Relaxed structures from a DFT study of Bi on As's site at the Ga core of the 30° Shockley partial in GaAs (F-43m)

They can include metastable forms and reference structures, such as a clean host or a free molecule. Learned potentials proposed many of the starting structures, and made any amorphous part.

The defect in the dipole's cell (As287BiGa288), relaxed in r2SCAN:
576
Lattice="21.4436 -19.6645 0.9696 20.3312 19.6645 -0.8532 0 0 16.0337" pbc="T T T"
As 12.491 9.393 -0.357
Ga 28.724 10.247 -0.277
As 17.191 6.128 -0.185
Ga 26.447 6.963 -0.179
As 19.485 9.4 -0.164
As 26.425 9.407 -0.195
Ga 14.823 10.204 -0.24
Ga 21.801 10.219 -0.151
As 14.846 12.669 -0.222
As 21.909 2.857 -0.06
Ga 17.247 3.673 -0.118
Ga 24.204 3.684 -0.071
As 24.148 6.133 -0.137
Ga 19.506 6.944 -0.146
As 21.808 12.672 -0.123
Ga 17.177 13.486 -0.143
Ga 24.121 13.497 -0.143
As 17.236 15.947 -0.067
As 24.154 15.948 -0.072
Ga 15.156 0.392 0.043
Ga 19.571 16.783 -0.03
As 12.894 -0.435 0.069
Ga 22.034 0.406 0.055
Ga 12.951 -2.887 0.266
Ga 26.843 -2.871 0.269
As 29.265 -6.977 0.415
As 31.599 -3.677 0.434
Ga 10.728 -6.244 0.473
Ga 31.588 -6.147 0.511
As 10.715 -3.84 0.475
As 8.397 -6.989 0.607
Ga 6.129 -2.867 0.74
Ga 33.971 -2.987 0.792
As 6.211 -0.407 0.929
Ga 3.955 0.423 0.968
As 41.174 -0.416 1.088
Bi 33.974 -0.325 1.085
Ga 38.895 0.433 1.142
As 4.227 2.876 1.208
Ga 6.596 3.662 1.29
As 6.64 6.129 1.379
Ga 34.49 3.763 1.513
As 34.531 6.202 1.536
Ga 8.985 6.911 1.555
Ga 11.324 10.229 1.624
As 11.415 2.792 1.677
As 32.162 3.07 1.735
As 13.685 6.117 1.72
Ga 29.889 7.039 1.707
As 29.888 9.466 1.711
Ga 13.727 3.653 1.792
As 27.613 6.155 1.819
Ga 16.009 6.935 1.802
As 15.998 9.394 1.777
Ga 18.32 10.213 1.835
Ga 25.266 10.221 1.818
As 25.263 12.665 1.845
As 9.51 -0.608 1.943
As 18.432 2.857 1.911
As 25.37 2.864 1.941
Ga 20.736 3.676 1.931
Ga 27.655 3.705 1.902
As 20.677 6.129 1.868
Ga 22.984 6.948 1.867
As 22.958 9.398 1.85
As 18.336 12.672 1.862
Ga 20.658 13.493 1.889
As 20.706 15.949 1.963
Ga 23.028 16.783 1.954
As 16.294 -0.415 2.082
As 23.202 -0.419 2.074
As 29.947 -0.42 2.052
Ga 11.701 0.359 2.051
Ga 18.581 0.408 2.058
Ga 25.485 0.413 2.061
As 18.724 -16.771 2.196
Ga 21.047 -15.95 2.171
As 21.11 -13.495 2.25
As 21.039 -3.683 2.196
Ga 16.402 -2.864 2.205
Ga 23.346 -2.87 2.207
Ga 23.434 -12.683 2.266
Ga 16.506 -12.648 2.309
As 16.505 -10.204 2.332
As 23.449 -10.226 2.294
Ga 18.817 -9.394 2.29
Ga 25.774 -9.422 2.343
As 25.759 -6.963 2.318
As 18.79 -6.945 2.273
Ga 14.158 -6.139 2.338
Ga 21.1 -6.134 2.262
As 14.111 -3.693 2.276
As 28.039 -3.69 2.309
Ga 28.081 -6.152 2.392
Ga 30.357 -2.841 2.357
As 30.445 -10.274 2.488
Ga 11.879 -9.419 2.462
As 11.868 -6.991 2.48
As 32.787 -6.957 2.547
Ga 9.552 -2.958 2.462
Ga 31.967 0.776 2.523
Ga 7.237 -6.18 2.631
As 7.25 -3.747 2.696
Ga 35.134 -6.18 2.753
As 35.184 -3.722 2.816
Ga 37.533 -2.885 2.913
Ga 7.531 0.383 2.93
As 2.819 -0.417 2.96
Ga 0.547 0.425 3.007
As 37.762 -0.425 3.129
Ga 35.505 0.443 3.229
As 7.787 2.829 3.3
As 35.628 2.906 3.471
Ga 10.165 3.58 3.606
As 10.161 6.068 3.591
Ga 33.38 7.023 3.56
As 31.043 6.314 3.714
Ga 12.489 6.916 3.698
As 12.494 9.393 3.652
Ga 28.729 10.255 3.737
As 14.932 2.846 3.837
Ga 31.061 3.913 3.754
As 17.189 6.125 3.825
Ga 26.451 6.97 3.826
As 19.486 9.399 3.844
As 26.428 9.415 3.814
Ga 14.826 10.199 3.772
As 14.853 12.661 3.793
As 28.836 2.877 3.886
Ga 17.245 3.669 3.893
Ga 24.206 3.684 3.936
As 24.153 6.135 3.873
Ga 19.505 6.943 3.863
Ga 21.802 10.22 3.857
As 21.812 12.674 3.885
Ga 17.18 13.486 3.869
Ga 24.127 13.499 3.865
As 17.233 15.946 3.945
As 24.167 15.952 3.935
As 21.912 2.859 3.95
Ga 19.568 16.778 3.982
As 12.808 -0.438 4.113
As 19.761 -0.413 4.072
As 26.595 -0.423 4.11
Ga 15.097 0.397 4.064
Ga 22.049 0.409 4.07
Ga 28.86 0.397 4.077
As 22.188 -16.779 4.164
Ga 24.526 -15.956 4.185
Ga 17.596 -15.928 4.224
As 17.574 -3.681 4.212
As 24.524 -3.693 4.234
Ga 19.872 -2.863 4.189
As 17.65 -13.479 4.294
As 24.589 -13.498 4.271
Ga 19.965 -12.667 4.262
Ga 26.927 -12.697 4.341
As 19.971 -10.215 4.291
Ga 15.352 -9.387 4.347
Ga 22.288 -9.406 4.294
As 22.265 -6.952 4.276
As 15.327 -6.946 4.333
Ga 17.63 -6.129 4.277
Ga 24.582 -6.147 4.306
Ga 12.942 -2.884 4.279
Ga 26.834 -2.87 4.276
As 13.051 -10.215 4.438
As 26.951 -10.23 4.359
As 29.293 -6.943 4.418
As 31.65 -3.587 4.419
Ga 29.285 -9.423 4.465
Ga 10.696 -6.156 4.485
Ga 31.621 -6.083 4.507
As 10.662 -3.715 4.489
As 8.391 -6.976 4.618
Ga 6.157 -2.892 4.744
Ga 34.032 -2.849 4.812
As 6.304 -0.431 4.897
Ga 4.023 0.416 4.96
Ga 32.222 0.691 4.971
As 41.173 -0.422 5.112
As 34.356 -0.415 5.215
Ga 38.901 0.423 5.156
As 4.241 2.875 5.211
Ga 6.603 3.669 5.29
As 6.645 6.135 5.382
Ga 34.52 3.808 5.484
As 34.542 6.233 5.542
Ga 8.99 6.914 5.561
Ga 11.325 10.239 5.626
As 11.394 2.794 5.684
As 32.237 3.027 5.684
As 13.681 6.11 5.731
Ga 29.886 7.053 5.737
As 29.886 9.476 5.735
Ga 13.72 3.643 5.805
As 27.612 6.159 5.826
Ga 16.006 6.93 5.813
As 15.999 9.389 5.788
Ga 18.321 10.211 5.844
Ga 25.265 10.219 5.828
As 18.435 2.858 5.919
Ga 20.738 3.677 5.94
Ga 27.657 3.708 5.861
As 20.678 6.129 5.876
Ga 22.985 6.948 5.873
As 22.958 9.398 5.859
As 18.34 12.669 5.872
As 25.261 12.663 5.857
Ga 20.662 13.493 5.897
As 30.228 -0.347 6.032
As 25.372 2.867 5.95
As 20.711 15.948 5.97
Ga 23.034 16.786 5.96
As 16.306 -0.417 6.067
As 23.197 -0.416 6.106
Ga 11.591 0.362 6.09
Ga 18.59 0.408 6.055
Ga 25.477 0.416 6.099
As 18.731 -16.778 6.201
Ga 21.05 -15.947 6.18
As 21.042 -3.68 6.209
Ga 16.404 -2.866 6.207
Ga 23.349 -2.868 6.219
As 21.112 -13.492 6.258
Ga 23.436 -12.676 6.275
Ga 16.518 -12.637 6.312
As 16.511 -10.196 6.342
As 23.455 -10.218 6.301
Ga 18.821 -9.389 6.3
As 18.792 -6.941 6.285
As 25.775 -6.949 6.323
Ga 14.161 -6.14 6.341
Ga 21.102 -6.131 6.273
As 14.114 -3.696 6.278
As 28.069 -3.664 6.305
Ga 30.387 -2.793 6.338
Ga 25.782 -9.412 6.351
Ga 28.101 -6.131 6.392
As 30.449 -10.268 6.494
Ga 11.88 -9.419 6.45
As 11.869 -6.991 6.453
As 32.788 -6.943 6.547
Ga 7.235 -6.185 6.65
Ga 9.536 -2.965 6.558
As 7.238 -3.754 6.727
Ga 35.131 -6.17 6.752
As 35.188 -3.705 6.821
Ga 37.539 -2.884 6.929
As 2.841 -0.414 6.947
As 9.571 -0.6 7.015
Ga 0.565 0.424 7.006
Ga 7.395 0.399 6.959
As 37.75 -0.422 7.152
Ga 35.496 0.469 7.187
As 7.765 2.834 7.308
As 35.631 2.917 7.447
Ga 10.156 3.572 7.621
As 10.157 6.064 7.601
Ga 33.38 7.032 7.56
Ga 31.065 3.803 7.683
As 31.07 6.233 7.703
Ga 12.485 6.917 7.705
As 12.492 9.397 7.656
As 14.939 2.842 7.845
As 17.192 6.125 7.832
Ga 26.447 6.964 7.833
As 26.425 9.408 7.824
Ga 14.824 10.204 7.776
Ga 28.722 10.251 7.756
As 14.851 12.671 7.794
As 28.818 2.906 7.881
Ga 17.246 3.672 7.899
Ga 24.206 3.687 7.941
As 24.148 6.136 7.883
Ga 19.506 6.944 7.871
As 19.487 9.399 7.853
Ga 21.802 10.218 7.865
As 21.81 12.672 7.894
Ga 17.183 13.486 7.876
Ga 24.123 13.497 7.875
As 24.156 15.948 7.945
Ga 29 0.465 7.995
As 21.911 2.859 7.96
As 17.242 15.946 7.954
Ga 19.579 16.779 7.991
As 12.892 -0.435 8.086
As 19.742 -0.411 8.089
As 26.716 -0.407 8.092
Ga 15.154 0.392 8.06
Ga 22.033 0.408 8.088
As 22.194 -16.779 8.17
Ga 24.532 -15.957 8.19
Ga 17.612 -15.934 8.226
As 17.566 -3.679 8.223
As 24.546 -3.679 8.241
Ga 19.867 -2.862 8.199
As 17.652 -13.482 8.299
As 24.591 -13.498 8.276
Ga 19.968 -12.667 8.27
Ga 26.93 -12.7 8.349
As 19.977 -10.213 8.299
Ga 22.294 -9.401 8.302
As 15.32 -6.945 8.343
As 22.277 -6.946 8.283
Ga 17.625 -6.127 8.286
Ga 24.596 -6.137 8.311
Ga 12.951 -2.887 8.284
Ga 26.865 -2.862 8.274
As 13.037 -10.201 8.447
As 26.952 -10.232 8.367
Ga 15.347 -9.388 8.354
As 29.291 -6.944 8.424
As 31.633 -3.606 8.418
Ga 29.284 -9.424 8.472
Ga 10.727 -6.242 8.491
Ga 31.619 -6.1 8.516
As 10.714 -3.839 8.492
As 8.396 -6.986 8.633
Ga 6.13 -2.867 8.758
Ga 33.998 -2.896 8.812
As 6.215 -0.406 8.946
Ga 3.961 0.424 8.986
As 34.273 -0.423 9.124
As 41.187 -0.42 9.118
Ga 38.912 0.426 9.164
As 4.23 2.878 9.225
Ga 6.598 3.664 9.306
As 6.642 6.131 9.396
Ga 34.552 3.802 9.479
As 34.539 6.227 9.54
Ga 32.217 0.675 9.597
Ga 8.987 6.914 9.569
Ga 11.325 10.232 9.635
As 11.414 2.792 9.693
As 32.234 3.053 9.702
As 13.684 6.117 9.735
Ga 29.906 7.01 9.726
As 29.895 9.444 9.736
Ga 13.726 3.653 9.808
As 27.617 6.158 9.834
Ga 16.009 6.932 9.818
As 16 9.39 9.791
Ga 25.264 10.221 9.836
As 18.43 2.858 9.928
Ga 20.734 3.679 9.947
Ga 27.652 3.713 9.881
As 20.674 6.13 9.885
Ga 22.981 6.951 9.883
As 22.957 9.4 9.868
Ga 18.321 10.211 9.852
As 18.339 12.669 9.88
As 25.263 12.666 9.864
Ga 20.661 13.491 9.907
As 9.511 -0.608 9.962
As 25.375 2.864 9.954
As 20.71 15.945 9.983
Ga 23.032 16.782 9.973
As 16.288 -0.415 10.1
As 23.237 -0.413 10.095
As 30.145 -0.403 10.094
Ga 11.701 0.359 10.067
Ga 18.573 0.408 10.077
Ga 25.534 0.415 10.077
As 18.736 -16.777 10.211
Ga 21.057 -15.947 10.188
As 21.049 -3.678 10.212
Ga 16.4 -2.865 10.222
Ga 23.357 -2.865 10.222
As 21.113 -13.492 10.266
Ga 23.438 -12.678 10.282
Ga 16.521 -12.642 10.318
As 16.51 -10.2 10.346
As 23.456 -10.22 10.31
Ga 18.822 -9.39 10.305
As 25.774 -6.951 10.332
As 18.795 -6.941 10.289
Ga 21.106 -6.13 10.277
As 14.109 -3.694 10.294
As 28.068 -3.672 10.32
Ga 25.782 -9.413 10.359
Ga 14.156 -6.14 10.355
Ga 28.101 -6.141 10.404
Ga 30.403 -2.866 10.374
As 30.447 -10.268 10.502
Ga 11.878 -9.42 10.477
As 11.866 -6.992 10.497
Ga 9.552 -2.958 10.48
As 32.787 -6.949 10.557
Ga 7.236 -6.176 10.652
As 7.25 -3.745 10.716
Ga 35.129 -6.173 10.756
As 35.179 -3.702 10.825
Ga 37.532 -2.887 10.929
Ga 7.532 0.385 10.947
As 2.828 -0.419 10.979
Ga 0.559 0.426 11.027
As 37.711 -0.417 11.135
Ga 35.45 0.483 11.148
As 7.788 2.83 11.316
As 35.623 2.922 11.46
Ga 10.165 3.58 11.622
As 10.161 6.068 11.606
Ga 33.387 7.016 11.571
Ga 31.044 3.796 11.745
As 31.073 6.223 11.718
Ga 12.488 6.915 11.713
As 12.492 9.392 11.665
As 17.188 6.126 11.842
Ga 26.448 6.97 11.84
As 26.428 9.414 11.83
Ga 14.825 10.197 11.78
Ga 28.731 10.249 11.751
As 14.851 12.66 11.794
As 14.93 2.847 11.854
As 28.803 2.899 11.902
Ga 17.243 3.67 11.91
Ga 24.203 3.687 11.946
As 24.15 6.137 11.887
Ga 19.503 6.943 11.88
As 19.485 9.399 11.862
Ga 21.8 10.219 11.875
As 21.812 12.673 11.904
Ga 17.178 13.485 11.882
Ga 24.127 13.499 11.883
As 21.91 2.859 11.962
As 17.23 15.947 11.961
As 24.169 15.951 11.953
Ga 19.567 16.778 11.997
As 12.805 -0.439 12.13
As 19.76 -0.413 12.082
As 26.695 -0.418 12.113
Ga 15.093 0.397 12.081
Ga 22.049 0.408 12.073
Ga 28.966 0.464 12.083
As 22.192 -16.778 12.182
Ga 24.529 -15.955 12.203
Ga 17.614 -15.934 12.234
As 17.573 -3.683 12.228
As 24.54 -3.683 12.249
Ga 19.872 -2.864 12.203
As 17.648 -13.482 12.309
As 24.589 -13.498 12.287
Ga 19.966 -12.668 12.279
As 19.973 -10.214 12.307
Ga 22.291 -9.403 12.31
As 15.325 -6.951 12.349
As 22.272 -6.948 12.291
Ga 17.629 -6.131 12.292
Ga 24.591 -6.141 12.32
Ga 12.941 -2.885 12.296
Ga 26.859 -2.873 12.291
Ga 26.927 -12.699 12.358
As 26.949 -10.232 12.376
Ga 15.351 -9.394 12.362
As 29.289 -6.95 12.437
As 13.046 -10.222 12.452
Ga 29.283 -9.43 12.483
Ga 10.696 -6.158 12.503
Ga 31.62 -6.117 12.533
As 10.661 -3.718 12.507
As 31.639 -3.622 12.45
As 8.392 -6.98 12.635
Ga 6.158 -2.889 12.762
Ga 34.006 -2.895 12.829
As 6.308 -0.429 12.915
Ga 4.027 0.416 12.979
As 34.28 -0.415 13.109
As 41.158 -0.42 13.115
Ga 38.885 0.428 13.163
As 4.24 2.874 13.229
Ga 6.603 3.667 13.307
As 6.643 6.131 13.399
Ga 34.541 3.812 13.503
As 34.535 6.235 13.558
Ga 8.988 6.908 13.578
Ga 11.323 10.224 13.644
As 11.394 2.795 13.701
As 32.23 3.047 13.75
As 13.679 6.111 13.747
Ga 29.898 7.019 13.736
As 29.892 9.45 13.736
Ga 32.244 0.66 13.779
Ga 13.719 3.644 13.822
As 27.61 6.162 13.839
Ga 16.004 6.932 13.829
As 15.995 9.393 13.802
Ga 25.264 10.218 13.844
As 18.434 2.858 13.934
Ga 27.634 3.719 13.905
As 20.676 6.129 13.892
Ga 22.983 6.948 13.891
As 22.957 9.397 13.875
Ga 18.318 10.212 13.86
As 18.336 12.67 13.887
As 25.261 12.662 13.874
Ga 20.659 13.493 13.913
As 25.36 2.863 13.959
Ga 20.738 3.677 13.954
As 20.709 15.949 13.986
Ga 23.032 16.786 13.976
As 16.305 -0.418 14.081
As 23.201 -0.419 14.096
As 30.14 -0.418 14.132
Ga 11.591 0.363 14.108
Ga 18.588 0.408 14.067
Ga 25.484 0.413 14.081
As 18.728 -16.776 14.222
Ga 21.051 -15.948 14.196
As 21.042 -3.682 14.222
Ga 16.403 -2.868 14.222
Ga 23.349 -2.87 14.231
As 21.108 -13.493 14.275
Ga 23.433 -12.679 14.291
Ga 16.519 -12.64 14.331
As 23.451 -10.222 14.318
Ga 18.82 -9.391 14.316
As 25.766 -6.957 14.341
As 18.791 -6.943 14.3
Ga 21.102 -6.133 14.287
As 14.114 -3.699 14.294
As 28.055 -3.682 14.334
As 16.508 -10.199 14.358
Ga 25.778 -9.419 14.368
Ga 28.092 -6.151 14.416
Ga 14.16 -6.144 14.357
Ga 30.39 -2.888 14.402
As 30.445 -10.276 14.513
Ga 11.879 -9.427 14.468
As 11.869 -6.999 14.469
As 32.782 -6.963 14.573
Ga 9.537 -2.966 14.575
Ga 7.234 -6.184 14.663
As 7.238 -3.754 14.743
Ga 35.129 -6.193 14.756
As 35.175 -3.736 14.828
Ga 37.52 -2.894 14.942
As 9.572 -0.601 15.031
As 2.834 -0.413 14.959
Ga 0.556 0.424 15.014
Ga 7.395 0.399 14.978
As 37.729 -0.426 15.144
Ga 35.507 0.527 15.103
As 7.765 2.833 15.326
As 35.632 2.953 15.474
Ga 10.156 3.571 15.639
As 10.156 6.062 15.619
Ga 33.375 7.019 15.595
As 31.057 6.238 15.724
Ga 12.484 6.915 15.724
Ga 31.028 3.812 15.782
As 14.94 2.843 15.862
As 28.786 2.902 15.906
As 19.743 -0.413 16.096
As 26.638 -0.42 16.096
Ga 28.894 0.462 16.067
As 22.189 -16.781 16.188
Ga 24.528 -15.961 16.207
Ga 17.613 -15.915 16.244
As 17.565 -3.681 16.238
Ga 19.865 -2.864 16.212
As 17.653 -13.469 16.322
As 24.585 -13.505 16.292
Ga 19.969 -12.662 16.289
As 19.974 -10.212 16.316
Ga 22.291 -9.403 16.32
As 22.27 -6.95 16.299
Ga 17.623 -6.13 16.302
Ga 24.587 -6.144 16.33
As 24.53 -3.688 16.257
Ga 26.923 -12.711 16.366
As 26.94 -10.247 16.385
Ga 15.344 -9.393 16.373
As 15.318 -6.949 16.36
As 13.036 -10.211 16.466
Ga 29.271 -9.447 16.492
